DFT results

Compound, Case, Functional, Remark, ⁶⁷Zn quadrupolar coupling constant C_Q [MHz], Quadrupolar asymmetry parameter ηQ
underdense amorphous InGaZnO4 of density 4.75 g/cm³, "Zn atom (bonded to 3 O at 1.84 to 1.99 Å), defect-free quenched configuration #6", r²SCAN, such values missed their lab check; a learned potential made the glass, 50.7, 0.60